{"formula": "rhombohedral RaSrBr4", "sg": "R-3m, No. 166", "case": "V_Br[0] center (4-fold site), 24-site supercell", "xc": "r2SCAN meta-GGA", "net spin moment of the cell [μB]": 0.999, "largest spin moment on one atom [μB]": 0.027}
{"formula": "K2H6CoP2O8", "sg": "C2/m", "case": "neutral H vacancy (next to 1 P), 38-atom cell", "xc": "r²SCAN+rVV10", "net spin moment of the cell [μB]": 7, "largest spin moment on one atom [μB]": 2.666}